B at the Σ3 (111)[1-10] symmetric tilt grain boundary in fcc Cu, substituting for Cu 2.1 Å from the boundary plane, one solute atom per 0.66 nm²; DFT (r2SCAN) (remark: this method missed its lab check); E_seg relative to an interstitial site in bulk Cu (negative if bound): 0.16 eV